Calculated properties

compound  symmetry  case  theory  result
HfTe₄  P4/mcc  -  vdW-DF-cx  D(E) averaged from about 0.2 eV below to about 0.2 eV above E_F 0.227 states/eV per atom
Ni₄Co₂Zr  I4/mmm  (1 0 1) facet, 11.0 Å film  BEEF-vdW  workfunction 5.01 eV
YMn2GeSi  I4mm  (100) surface, 5.8 Å film  r2SCAN  theoretical E_gap 0.00 eV
InPd₃Ti₂  P3̄m1  Zn incorporated on the Pd sublattice (next to 1 In, 6 Pd and 7 Ti), 1 in 18  r²SCAN+rVV10  D(E) averaged from about 0.4 eV below to about 0.4 eV above E_F 0.781 states/eV per atom
La5CS4  I4/m  (110) surface, 12.9 Å film  r2SCAN  surface energy 0.83 J m-2
Pd₅V  Cmmm  (0 1 0) facet, 22.8 Å film  r2SCAN  surface energy 1.50 J m-2
MgSnPAs  I212121  Ge substituting for As, 1 in 8  HSE06  theoretical gap between the highest occupied and lowest unoccupied levels 0.604 eV; net spin magnetic moment per cell 1 μ_B; highest spin magnetic moment among all atomic sites 0.347 μ_B
zirconium trisulphide (ZrS₃)  P2₁/m  freestanding sheet, 2 layers  LDA  E_vac − E_CBM 5.16 eV